{"compound": "CaScZnGa(1 1 0) slab", "space_group": "F-43m", "system": "7.3 Å film", "method": "DFT (LDA)", "computed electronic band gap [eV]": 0.0}
{"compound": "Sc4AuSe3(1 1 0) slab", "space_group": "P2/c", "system": "9.8 Å film", "method": "r2SCAN+SOC", "work function [eV]": 3.3}
{"compound": "CsCuF3(1 0 0) slab", "space_group": "I4/mcm", "system": "6.5 Å film", "method": "DFT-HSE06", "remark": "doubtful: it includes the strain energy of another functional's geometry", "γ_surf [J m⁻²]": 0.2}
{"compound": "SnTeS4", "space_group": "P2/m", "system": "ultrathin sheet, 4 layers", "method": "r2SCAN+D3(BJ)-ATM", "cleavage energy [J m⁻²]": 0.2}
{"compound": "Zr3GeO8", "space_group": "I-42m", "system": "point defect Sn_Zr (8-fold site), 1 in 12", "method": "HSEsol", "computed widest band gap in the vicinity of the Fermi level [eV]": 5.071, "computed energy gap between occupied and unoccupied states [eV]": 5.071}
{"compound": "Cs2Sb", "space_group": "Pnma", "method": "DFT-HSE06", "computed widest band gap in the vicinity of the Fermi level [eV]": 0.782, "computed energy gap between occupied and unoccupied states [eV]": 0.782}
{"compound": "LaZnPS(11-20) slab", "space_group": "R-3m", "system": "6.5 Å film", "method": "HISS", "remark": "doubtful: it includes the strain energy of another functional's geometry", "γ_surf [J m⁻²]": 0.6}
{"compound": "YVN2", "space_group": "P63/mmc", "method": "DFT-PBEsol", "bulk modulus K [GPa]": 234}
{"compound": "In5GaP2As4", "space_group": "P3m1", "system": "Si substituting for Ga, 1 in 4", "method": "DFT (LDA)", "remark": "doubtful", "cell spin magnetic moment [Bohr magnetons]": 0.256, "maximum site-projected spin moment [Bohr magnetons]": 0.024}
{"compound": "VWAl(11-20) slab", "space_group": "P3m1", "system": "4.3 Å film", "method": "DFT-PBEsol", "density of electronic states g(E) within roughly 0.2 eV on either side of the Fermi level [states/eV per atom]": 1.154}
{"compound": "La2WN4", "space_group": "Fddd", "method": "DFT-r2SCAN", "cell volume per atom [Å^3/atom]": 17}
{"compound": "CaMg2Rh(0 1 0) slab", "space_group": "Pnma", "system": "11.7 Å film", "method": "DFT-r2SCAN", "γ_surf [J m⁻²]": 0.9}